Simulation summary

PBE predicts that the (110) surface of Mo (Im-3m) (11.1 Å film) has a density of states N(E) averaged over approximately E_F ± 0.2 eV of 0.817 states/eV per atom. PBEsol gives PtPdGeSi (Pmn21) a density of states N(E) averaged over approximately E_F ± 0.2 eV of 0.252 states/eV per atom. revPBE gives MoCrC2 (P-3m1) a density of states N(E) averaged over approximately E_F ± 0.2 eV of 0.447 states/eV per atom and a mean Fermi speed of 2.935 10⁵ m/s. PBE predicts that the (100) surface of CeFeCoP2 (I-4m2) (5.6 Å film) (remark: doubtful) has a density of states N(E) averaged over approximately E_F ± 0.2 eV of 1.722 states/eV per atom. WC predicts that the (0001) surface of hcp Ru (P63/mmc) (4.2 Å film) has a density of states N(E) averaged over approximately E_F ± 0.2 eV of 1.323 states/eV per atom. vdW-DF-cx predicts that cobalt(001) (Fm-3m) (15.6 Å thick film) has a density of states N(E) averaged over approximately E_F ± 0.2 eV of 1.183 states/eV per atom, a spin polarization near E_F of -73.29 % and a maximum atom-resolved spin moment of 1.808 μB. PBE predicts that the (010) surface of TiPdSi2 (Pmn21) (17.2 Å film) has a density of states N(E) averaged over approximately E_F ± 0.2 eV of 0.511 states/eV per atom. PBE predicts that CoPd(11-20) (R-3m) (5.4 Å thick film) has a density of states N(E) averaged over approximately E_F ± 0.2 eV of 1.280 states/eV per atom, a spin polarization near E_F of -79.29 % and a maximum atom-resolved spin moment of 2.032 μB. WC predicts that TiCuSb (P63/mmc) has a density of states N(E) averaged over approximately E_F ± 0.2 eV of 1.164 states/eV per atom. PBEsol predicts that diniobium carbide(11-20) (P-3m1) (7.8 Å thick film) has a density of states N(E) averaged over approximately E_F ± 0.2 eV of 0.615 states/eV per atom. r²SCAN predicts that orthorhombic copper germanium selenide(010) (17.8 Å thick film) (remark: doubtful) has a density of states N(E) averaged over approximately E_F ± 0.2 eV of 0.129 states/eV per atom. RPBE predicts that Ti2NbN3(010) (Immm) (8.6 Å thick film) has a density of states N(E) averaged over approximately E_F ± 0.2 eV of 0.531 states/eV per atom. PBEsol predicts that B2 YRh(110) (9.6 Å thick film) has a density of states N(E) averaged over approximately E_F ± 0.2 eV of 0.646 states/eV per atom. LDA gives Heusler Ru2TiSn(110) (Fm-3m) (6.6 Å thick film) (remark: doubtful) a density of states N(E) averaged over approximately E_F ± 0.2 eV of 0.799 states/eV per atom. PBE gives HfTa2Mo2C5(110) (C2/m) (5.9 Å thick film) a density of states N(E) averaged over approximately E_F ± 0.2 eV of 0.436 states/eV per atom. PBE predicts that PtNiGe2 (Pmc2_1) has a density of states N(E) averaged over approximately E_F ± 0.2 eV of 0.293 states/eV per atom. PBEsol gives ordered CoP0.5As0.5(010) (Pmn2_1) (15.6 Å thick film) a density of states N(E) averaged over approximately E_F ± 0.2 eV of 0.640 states/eV per atom. PBE gives IrPd(11-20) (R-3m) (9.5 Å thick film) a density of states N(E) averaged over approximately E_F ± 0.2 eV of 1.601 states/eV per atom. PBEsol predicts that HfTaNb2N4 (P3m1) has a density of states N(E) averaged over approximately E_F ± 0.2 eV of 0.191 states/eV per atom. PBE predicts that VWN2(100) (Imm2) (8.5 Å thick film) has a density of states N(E) averaged over approximately E_F ± 0.2 eV of 0.438 states/eV per atom. PBE+D3 gives silver(0001) (R-3m) (7.0 Å thick film) (remark: doubtful) a density of states N(E) averaged over approximately E_F ± 0.2 eV of 0.305 states/eV per atom. PBE gives the (11-20) surface of MoSiC2 (R3m) (6.2 Å film) (remark: doubtful) a density of states N(E) averaged over approximately E_F ± 0.2 eV of 0.337 states/eV per atom. revPBE gives L12 Fe3Pd(111) (Pm-3m) (6.5 Å thick film) a density of states N(E) averaged over approximately E_F ± 0.2 eV of 1.367 states/eV per atom, a spin polarization near E_F of -67.83 % and a maximum atom-resolved spin moment of 2.923 μB. LDA predicts that CdI2-type FeBr2 (P-3m1) has a density of states N(E) averaged over approximately E_F ± 0.2 eV of 1.004 states/eV per atom, a mean Fermi speed of 1.109 10⁵ m/s, a spin polarization near E_F of -100 % and a maximum atom-resolved spin moment of 3.439 μB. Experimentally, it has an ordered moment of 4.4 μB (CdI2 type, for Fe, extrapolated to 0 K). PBEsol predicts that FeCoB(010) (Ima2) (10.0 Å thick film) has a density of states N(E) averaged over approximately E_F ± 0.2 eV of 0.859 states/eV per atom, a spin polarization near E_F of -35.94 % and a maximum atom-resolved spin moment of 2.586 μB. LDA gives Ir3Rh(010) (C2/m) (5.4 Å thick film) a density of states N(E) averaged over approximately E_F ± 0.2 eV of 1.849 states/eV per atom. PBEsol predicts that NbMoN2(11-20) (P-6m2) (5.9 Å thick film) has a density of states N(E) averaged over approximately E_F ± 0.2 eV of 0.455 states/eV per atom. PBE predicts that a 2D form of indium antimonide (P4/nmm) (1L nanosheet) (remark: doubtful: the k-mesh, or the interpolation on it, may be too coarse) has a density of states N(E) averaged over approximately E_F ± 0.2 eV of 0.210 states/eV per atom. PBEsol gives RhPt(11-20) (R-3m) (6.8 Å thick film) a density of states N(E) averaged over approximately E_F ± 0.2 eV of 1.904 states/eV per atom. PBEsol gives TiAu2(001) (I4/mmm) (4.2 Å thick film) a density of states N(E) averaged over approximately E_F ± 0.2 eV of 1.258 states/eV per atom, a spin polarization near E_F of 32.56 % and a maximum atom-resolved spin moment of 0.669 μB. LDA gives δ′-dititanium nitride(110) (I4_1/amd) (7.3 Å thick film) a density of states N(E) averaged over approximately E_F ± 0.2 eV of 0.892 states/eV per atom. r²SCAN predicts that ordered Hf0.8Ti0.2N(110) (I4/mmm) (4.5 Å thick film) has a density of states N(E) averaged over approximately E_F ± 0.2 eV of 0.457 states/eV per atom.